Calculated properties

Calculations on gaseous Zn(iPr)2 (name: diisopropylzinc) with r2SCAN-D4//ωB97X-D3(BJ) (remark: this method's mean absolute error is over its lab check's limit) yield a vertical ionization energy of 7.74 eV.
Calculations on the reaction SiCl4(g) → SiCl3* + Cl* (dissociative adsorption; SiCl3 goes to the C atom and Cl to the Si atom) at an atom of a step's edge and a top atom bonded to it (bare Si and bare C) on stepped 4H-SiC(000-1) surface with bilayer steps, H-terminated except at the reaction site (2.62 nm² supercell) with r2SCAN+rVV10 (remark: this method missed its lab check on barriers) yield an activation barrier (from the adsorbed state) of 0.14 eV, a transition-state energy (relative to the separated reactants) of -0.27 eV, a reverse barrier of 3.07 eV and an overall barrier (largest rise from any state to a later one) of 0.14 eV.
With r2SCAN+rVV10//PBE0-D3(BJ), we obtain for the gas-phase reaction Sc(N(CH3)2)3 → ScH(N(CH3)2)2 + CH3NCH2 (remark: the same calculation in ωB97M-V missed its lab check on main-group barriers; the saddle lies below the separated products) an activation enthalpy at 298 K (one step) of 104.0 kJ/mol.
With DFT-r2SCAN, we obtain for Zr at the Σ5 (001) twist grain boundary in fcc Cu (one solute atom per 0.64 nm²) (remark: this method missed its lab check) a segregation energy from a substitutional site in bulk Cu (negative if bound) (most stable site) of -0.86 eV.
With LAK on r2SCAN geometries, we obtain for an O atom (bonded to 4 In at 2.16 to 2.30 Å) in amorphous multicomponent oxide with In, Ga and Zn cations in a mole ratio of 5:1:3 (pristine, quenched model 2) (remark: such values missed their lab check; a learned potential made the glass; the sign means little, as η is near 1) a quadrupole coupling C_Q of ¹⁷O of -1.54 MHz.
Calculations on the reaction Mo(CO)5* + H2 → MoH(CO)5* + H* (with that H on an atom that held the fragment) on TiN(111), with a full layer of O in the places of the next N, and H on one O in three, carrying the product of Mo(CO)6 → Mo(CO)5* + CO (0.93 nm² periodic slab, gas held at 10 Pa) with transition-state theory on optB88-vdW//r2SCAN+rVV10 (remark: not checked against measurements; the precursor's own reaction is doubtful; the saddle may be that of another motion; with estimated vibrations) yield a log10 of the rate constant of the reaction from the adsorbed state in s⁻¹ (250 °C) of 6.0.
With RPBE ΔSCF on r2SCAN+rVV10 geometries, we obtain for a surface Rh atom (bonded to H and 9 Rh; level with the adsorbate-free surface's top heavy atom; one of 4 alike) beside reacted H2Se (split into Se (on Rh) and 2 × H (on Rh)) on pristine Rh(111) (adsorbed at a surface density of 1.01 × 10¹⁴ per cm²) (remark: its lab check passed, but had no case like this; other products may be lower) a core-level Rh 3d5/2 binding energy (from the Fermi level, calibrated to one measured line) of 306.81 eV and a core-level Rh 3d5/2 binding-energy shift (relative to the substrate's own line) of -0.41 eV.
With vdW-DF2, we obtain for SiH4 adsorbed on bare Ru(10-10) (coverage 1.09 per nm², reacted: split into SiH (on Ru) and 3 × H (on Ru), 3 Si-H bonds opened) (remark: the same calculation in r2SCAN+rVV10 missed its lab check) a reactive adsorption energy from the gas (negative if exothermic) of -2.03 eV.
Calculations on the O atom (of those within 4 Å) whose 1s level changes most at interstitial H (charge -1) in amorphous multicomponent oxide with In, Ga and Zn cations in a mole ratio of 1:3:6 with r2SCAN ΔSCF (remark: not checked against measurements; a learned potential made the glass; some sites include a lasting rearrangement of the glass; most sites probably have a lower form) yield a scatter (1σ) of the core-level O 1s binding-energy shift (over 16 sites) of 0.51 eV.
With DD-PBE0, we obtain for O-vacancy defect in a-In-Ga-Zn-O of metal composition In:Ga:Zn = 1:3:2 (atomic) (model 1 (168 atoms/cell)) (remark: a learned potential made the glass; not checked against measurements; corrected for the glass's own relaxation) a long-range migration barrier from the deepest site (charge +2) of 1.76 eV.
With HSE06-D3(BJ)//r2SCAN+rVV10, we obtain for the reaction Hf* + 4 F* + pyridine(g) → Hf vacancy + HfF4(py)(g) (py = pyridine) at a top Hf atom (originally bonded to 5 F and 1 O) on amorphous HfO2 with 6.7 F/nm² (1.19 nm² supercell) (remark: not checked against measurements; one patch of a glass that a learned potential made; the surface is metastable, as it has a lower form) an overall reaction energy per atom removed of 2.86 eV.
With B2GP-PLYP-D3(BJ)//ωB97X-D3(BJ), we obtain for dissociative ionization of gaseous GeH(OH)3 into Ge(OH)3 + H⁺ + 2 e⁻ by electron impact (remark: not checked against measurements) a thermochemical threshold energy at 0 K of 17.04 eV.
With PBEsol ΔSCF on r2SCAN+rVV10 geometries, we obtain for a surface O atom (bonded to 3 Mo, and to W of the adsorbate; 0.1 Å above the adsorbate-free surface's top heavy atom) beside reacted W(CO)6 (split into C5O5W (on Mo and O) and CO (on Mo)) on Mo(110) slab with a p(2×1) array of O adatoms in threefold-coordinated hollows (½ monolayer) (adsorbed at a surface density of 0.89 × 10¹⁴ per cm²) (remark: its lab check passed, but had no case like this; other products may be lower) a core-level O 1s binding energy (from the Fermi level, calibrated to one measured line) of 531.07 eV.
With B2GP-PLYP-D3(BJ)//ωB97X-D3(BJ), we obtain for the gas-phase dissociation CoCp(CO)(PH3) → Co(CO)(PH3) + Cp (remark: not checked against measurements; spin-contaminated) a bond dissociation energy at 0 K of 3.73 eV.
With r2SCAN molecular dynamics, we obtain for one impact of a neutral 15 eV Ar atom on Cl-Si(100)(2×1) with one Si-Cl bond on each dimer atom (incident along the normal, aimed at a point 0.1 Å from the middle of the widest gap between the top atoms, on a line that passes 1.90 Å from Si 1.2 Å below the top and 0.15 Å from Si 2.5 Å below the top, slab at 0 K, depths below the host's highest atom, negative above it) (remark: the total energy wasn't well conserved; one trajectory, not a mean) a kinetic energy of the slab (at 1.3 fs) of 0.00 eV, a kinetic energy of the slab (at 8.9 fs) of 0.00 eV, a kinetic energy of the slab (at 16.6 fs) of 0.00 eV, a kinetic energy of the slab (at 24.4 fs) of 0.03 eV, a kinetic energy of the slab (at 32.3 fs) of 0.15 eV and a kinetic energy of the slab (at 40.4 fs) of 0.36 eV.
With r2SCAN+rVV10, we obtain for Hf(NEt2)4 adsorbed on amorphous SiO2 with 4.1 OH per nm² (undissociated, 0.34 molecules/nm²) (remark: one small patch, and a learned potential made the glass; the surface is metastable, as it has a lower form; at best metastable, as a reacted form is lower in r2SCAN+rVV10) a shortest hydrogen bond (O-H···N, from the surface's H to the acceptor) of 1.62 Å, a largest change in Hf-N bond length on adsorption of 0.059 Å, a largest change in C-N bond length on adsorption of 0.027 Å and a largest change in C-C bond length on adsorption of -0.011 Å.
With DFT-PBEsol, we obtain for antipolar orthorhombic (Pbca) Hf0.5Zr0.5O2 with Y on 3.12% of the cation sites and Ta on 3.12% of the cation sites (stress-free, one quasi-random Hf15Zr15YTaO64 cell) (remark: not checked against measurements) an energy relative to the polar Pca21 phase of -14.2 meV per formula unit.
With HSE06+D3(BJ), we obtain for a Se vacancy with added F near the interface of amorphous HfO2 on monolayer WSe2 (z = 1.6 Å into the WSe2 monolayer, with z = 0 at interface 1) (remark: one site in one model; its depth differs with its charge) a net spin moment (charge state -1) of 0.00 μB, a length of the F atom's shortest bond, to Hf (charge state -1) of 1.938 Å and an intrinsic atomic orbital (IAO) charge of the F atom (charge state -1) of -0.54 e.
Calculations on H at an interstitial site in silicon carbodiimide nitride (space group Aea2, orthorhombic) with DFT-HSE06 yield a distance from the H atom to its nearest neighbour, N (charge +1) of 1.03 Å and a distance from the H atom to its nearest neighbour, C (charge -1) of 1.11 Å.
With r2SCAN on r2SCAN+rVV10 geometries, we obtain for a freestanding anatase-phase (I41/amd) TiO2 nanosheet with (001) faces and 6 cation layers (2×2 supercell, 1 NH3 adsorbed on each surface per 57 Å² cell) (remark: not checked against measurements; sensitive to the arrangement of H) a magnitude of the difference between its faces' vacuum levels of 0.00 eV.
Calculations on Sr5Sn3 (space group I4/mcm, tetragonal) (r²SCAN geometry) with r2SCAN + Boltzmann transport with a constant mean free path (remark: this method missed its lab check; the structure isn't fully relaxed; its Fermi surface is small, so slight doping could change this greatly; a component's sign depends on the scattering that is assumed) yield an ordinary weak-field Hall coefficient at 295 K (negative if electron-like) (field along a) of -189 ×10⁻¹⁰ m³/C, an ordinary weak-field Hall coefficient at 295 K (negative if electron-like) (field along c) of 29.6 ×10⁻¹⁰ m³/C and an ordinary weak-field Hall coefficient at 295 K (negative if electron-like) (averaged over directions) of -116 ×10⁻¹⁰ m³/C.
With LAK on r2SCAN geometries, we obtain for a Zn atom (bonded to 4 O at 1.92 to 2.13 Å) in amorphous In-Zn mixed oxide with a molar In-to-Zn ratio of 1:2 (pristine, quenched model 2) (remark: such values missed their lab check; a learned potential made the glass) a quadrupole coupling C_Q of ⁶⁷Zn of 41.5 MHz.
Calculations on Cr incorporated on the Ga sublattice in monoclinic gallium oxide (charge 0, spin 3/2, on the Ga site with 6 O at a mean 2.00 Å, about Cs symmetry, nucleus: Ga with 4 O at 1.83 to 1.87 Å, 3.34 Å from the atom with the most spin, mean of 2 alike) with PBEsol on HSE06 geometries (remark: the isotropic part lacks core polarization) yield an isotropic ⁶⁹Ga hyperfine coupling a of 13.1 MHz and an axial ⁶⁹Ga hyperfine coupling b (A∥ = a + 2b) of 0.82 MHz.
Calculations on gaseous RuF2(NH2)⁻ (triplet, anion of: amidodifluororuthenium) with ωB97X-D3(BJ) yield a zero-point energy of 0.763 eV, a lowest harmonic wavenumber of 124 cm-1 and a highest harmonic wavenumber of 3548 cm-1.
With DFT-r2SCAN, we obtain for P6_3mc ZnO with a substitutional Mo_Zn concentration of 8.8×10²⁰ cm⁻³ (2.08% of Zn sites) (periodically repeated neutral dopants, lattice constants fixed at the undoped r2SCAN values, no SOC) (remark: the same calculation in HSE06 missed its lab check) a calculated change in the band gap on doping (between the host-like band edges) of -0.028 eV.
Calculations on thermal ALD of Ni2Si on Ni-terminated δ-Ni2Si(100) (axes b < a < c) from Ni(dmap)2, then SiH3CH3 (doses: 10 Pa for 2 s then 100 Pa for 10 s, with 5 s purges, dmap: 1-dimethylamino-2-propoxide) with a mean-field microkinetic model on RPBE//rev-vdW-DF2 (worse than guessing on published processes) (remark: this model missed its lab check; growth from the precursor alone may be false; the model has no sink for the precursor's carbon, so any that stays limits growth; saturation is unsure, as dense layers rebuild the surface; no growth of Ni2Si, with solid C favoured; that may be false, as this functional puts deposition too far uphill) yield a net Ni growth per cycle (300 °C) of 0.00 atoms/nm², a net Si growth per cycle (300 °C) of 0.00 atoms/nm², a net Ni growth per cycle (400 °C) of 0.00 atoms/nm² and a net Si growth per cycle (400 °C) of 0.00 atoms/nm².
With DFT-HSE06, we obtain for Hg3Tl (space group Pm-3m, cubic) (r²SCAN geometry) a ballistic conductance per area (across the (001) plane) of 0.530 ×10¹⁵ S/m², a ballistic conductance per area (across the (110) plane) of 0.531 ×10¹⁵ S/m² and a ballistic conductance per area (across the (111) plane) of 0.539 ×10¹⁵ S/m².
With rev-vdW-DF2, we obtain for Si(CH3)2(N(C(CH3)(NCH3))(CH3))/Ni(111) a shortest bond from adsorbate N to surface Ni of 1.95 Å, a shortest bond from adsorbate Si to surface Ni of 2.31 Å, a longest C-N bond length within the adsorbate of 1.48 Å, a C-C bond length within the adsorbate of 1.50 Å, a N-Si bond length within the adsorbate of 1.92 Å and a Si-C bond length within the adsorbate of 1.91 Å.
Calculations on bis(tert-butylimido)bis(dimethylamido)molybdenum adsorbed on a-Ta2O5 (4.7 OH/nm²) (surface cell area 1.27 nm²) with transition-state theory on optB88-vdW//r2SCAN+rVV10 (remark: not checked against measurements; a lower, reacted state exists; crowded by its periodic images; one patch of a glass that a learned potential made; the slab has a lower form) yield a Arrhenius activation energy of molecular desorption (250 °C) of 1.95 eV, a log10 of the rate constant of molecular desorption in s⁻¹ (150 °C) of -1.4, a log10 of the rate constant of molecular desorption in s⁻¹ (250 °C) of 3.0, a log10 of the rate constant of molecular desorption in s⁻¹ (350 °C) of 6.0 and a log10 of the rate constant of molecular desorption in s⁻¹ (450 °C) of 8.2.
With r2SCAN+rVV10, we obtain for the reaction [C2H2N3]* + Hf(NMe2)4 → NMe2* + [C2H2N3]Hf(NMe2)3 (Hf(NMe2)4 = tetrakis(dimethylamido)hafnium) at a full inhibitor layer of 1,2,4-triazole (bound by triazole + NH2* → C2H2N3* + NH3; 3.4 per nm²), less one molecule per cell, on a-Si3N4 surface bearing 4.3 NH2 groups and 4.3 NH groups per nm² (surface cell area 1.16 nm²) (remark: one patch of a glass that a learned potential made; the slab has a lower form) a Bader charge of the reacting Si atom at the transition state of 3.04 e and a Bader charge of the reacting Hf atom at the transition state of 2.46 e.
With DFT-r2SCAN, we obtain for an O atom (bonded to 1 In, 1 Ga and 1 Zn; 2.89 Å from the defect) at an O vacancy (charge +2; the missing O was bonded to 1 In, 1 Ga and 2 Zn; nearest metals Zn at 2.2 Å, In at 2.5 Å, Ga at 2.7 Å, Zn at 3.0 Å and In at 3.5 Å) in a-InGaZnO4 model prepared by cooling at 3 K/ps (remark: such values missed their lab check; a learned potential made the glass; includes a lasting rearrangement of the glass; the sign means little, as η is near 1) a quadrupole coupling C_Q of ¹⁷O of 5.13 MHz and a field-gradient asymmetry η of 0.93.
With rev-vdW-DF2, we obtain for Ag_ad on free-standing ML h-BN (remark: such values missed their lab check) a transition level above valence band (+1/0) of 0.12 eV, a transition level relative to the vacuum level (+1/0) of -5.85 eV, a transition level above valence band (0/-1) of 3.62 eV and a transition level relative to the vacuum level (0/-1) of -2.35 eV.